DFT results

formula; symmetry; functional; remark; highest zone-center phonon frequency [cm-1]
Ca2AlF7; Pnma; r2SCAN+rVV10; without LO-TO splitting; 688